SrZn₂AsN (space group Cmcm) by DFT (r2SCAN) -> Vzz at the N nucleus 5.74 ×10²¹ V/m², N quadrupolar asymmetry parameter ηQ 0.27, abs(CQ) for N 2.84 MHz, frequency of the uppermost N NQR line 2.32 MHz